DFT results

We ran HSE12s on YScO2 [R-3m] and found that its computed electronic band gap is 0.00 eV.